Computed values

compound & symmetry & case & method & result & measured \\
\hline
InGa3SeS3 & P3m1 & +0.8% biaxial strain in the (0001) plane & GW (G0W0@PBE) & calculated band gap 1.83 eV & - \\
FeRhO₄ & - & 2D sheet, with the lattice vectors of FeCoO₄ & LDA & calculated band gap 0.00 eV & - \\
hexagonal MoSeTe & P-6m2, No. 187 & - & PBE+D3(BJ) & lowest optical phonon at the zone centre (negative if imaginary) 31.53 cm⁻¹ & - \\
B1 hafnium nitride & - & under an applied pressure of 10 GPa & CHGNet 0.3.0 (machine-learned potential) & bulk modulus 258 GPa & HfN (rock salt, Fm-3m) at ambient pressure: bulk modulus 306 GPa \\